Calculated properties

* rhombohedral PbSnSb2 in R3m: PET-MAD-S 1.6+D3(BJ) (machine-learned potential) volume 40 Å³/atom